Simulation summary

Crystal, Space group, System, Functional, Remark, Result, measured
Rb3ReO4, Imm2, -, GGA-PBEsol, -, volumetric mass density 4.811 g cm⁻³; nearest-neighbor distance averaged over all atoms 2.165 Å; a 6.419 Å; b-axis length 9.146 Å; cell length c 5.957 Å; Rb-site bond distance averaged over the first neighbor shell 2.758 Å, -
Ga4Ni5Mn, #123, -, PET-OMat-S (machine-learned potential), without LO-TO splitting, highest Γ-point phonon frequency 245 cm⁻¹, -
Pb4Mg4Te3SSe4, #1, -, GLLB-SC, -, directional harmonic mean hole mass ⟨1/mh*⟩⁻¹ 0.503 m_e, -
Cu3Pt, #221, -3% uniaxial strain along [110], HSE, -, calculated E_gap 0.00 eV, "unstrained Cu3Pt (ordered L1_2, Pm-3m): band gap 0 eV (metallic, no gap)"
niobium nitride, #109, -, rev-vdW-DF2, -, VRH shear modulus G 233.3 GPa; Hill Young's modulus EH 562.9 GPa; elastic stiffness c11 693.0 GPa; elastic stiffness c12 148.4 GPa; elastic stiffness c13 145.2 GPa, "NbN (phase not stated): shear modulus 156 GPa (isotropic average); NbN (ε, hexagonal, P63/mmc): Young's modulus 480 GPa"
Hf2Sc2O7, #227, -, r²SCAN, -, atomic volume 11.9 A^3/atom, -
Mn5CuGe2, Amm2, -2% uniaxial strain along [010], PBEsol+DMFT, -, maximum dynamically screened moment of a d shell in the paramagnetic state 3.120 Bohr magnetons; largest instantaneous d-shell moment m_inst 3.379 Bohr magnetons, -
scheelite-type barium molybdate, -, -3% biaxial strain in the (001) plane, HSE, -, calculated minimum direct band gap 5.798 eV; E_strain 11.29 meV/atom; average in-plane stress (σxx + σyy)/2 (tensile > 0) -3.566 GPa, "unstrained BaMoO4 (scheelite, I41/a): optical gap 4.3 eV (powder, solid-state synthesis at 900 C, crystallite size 154 nm, UV-Vis absorption)"
Mo2V5, #139, -, GGA-PBEsol, -, atomic volume 13.6 A^3/atom, -
Zn3Pd2, #164, -, DFT-LDA, -, calculated E_gap 0.00 eV, -
TcCs3O4, #121, -, HSE, doubtful, directional harmonic mean hole mass ⟨1/mh*⟩⁻¹ 7.462 m_e, -
RuNiAl, P3m1, on the lattice of CoNiAl, DFT-LDA, -, D(E) averaged from about 0.2 eV below to about 0.2 eV above EF 0.941 states/eV per atom, -
Sc4AsS4, #12, -, DFT-LDA, -, D(E) averaged from about 0.2 eV below to about 0.2 eV above EF 0.265 states/eV per atom, -
FeNiAs, P-62m, spins up-up-down, TM, -, magnetization M 0.25 μB per atom, -
Mg6Hg2S7Se, #156, -, MACE-MPA-0 (machine-learned potential), -, lowest zone-center optical phonon frequency (negative if imaginary) 19.03 cm⁻¹, -
MoSbF6, #148, -, GGA-PBEsol, -, magnetization M 0.38 μB per atom, -
AlAg8, #139, -, SOGGA11, doubtful, D(E) averaged from about 0.2 eV below to about 0.2 eV above EF 0.328 states/eV per atom, -
CsCrP2S7, C2, -, GGA-PBEsol, -, elastic Debye temperature θD 178.9 K, -
SnCaSrP2, #36, -, GGA-PBEsol, doubtful: the gap is so narrow that the bands may be inverted, directional harmonic mean hole mass ⟨1/mh*⟩⁻¹ 0.305 m_e, -
SnHgAu2S2Te2, #42, -, optB88-vdW, -, D(E) averaged from about 0.2 eV below to about 0.2 eV above EF 0.118 states/eV per atom, -
stannite-type copper cadmium tin selenide, -, -, HSE, -, calculated E_gap 0.63 eV, band gap 0.89 eV (tetragonal)
Ag3Ti2, #139, -, PBEsol+SOC, -, D(E) averaged from about 0.2 eV below to about 0.2 eV above EF 0.979 states/eV per atom; maximum local spin moment 0.590 Bohr magnetons; maximum on-site orbital magnetic moment (absolute value) 0.004 Bohr magnetons, -
SnY2Te4, #8, -, r²SCAN, -, calculated E_gap 0.89 eV, -
Al3In4As4Sb3, #160, -, PET-OMAD-S (machine-learned potential), -, bulk modulus B 51 GPa, -